ZrAgAl<sub>2</sub> [P4/mmm] | optB88-vdW (remark: without LO-TO splitting) | ω<sub>max</sub>(Γ): 288 cm⁻¹
MnAlF<sub>5</sub> [Immm], +1.6% biaxial strain in the (100) plane | HSE06 | calculated band-gap energy: 5.9 eV
SrPt5 [P6/mmm], +2.4% biaxial strain in the (10-10) plane | r2SCAN (remark: without LO-TO splitting) | ω<sub>max</sub>(Γ): 205 cm⁻¹
CaPdH<sub>6</sub> [R-3m] | PBEsol+SOC | conduction-band effective mass: 0.32 m0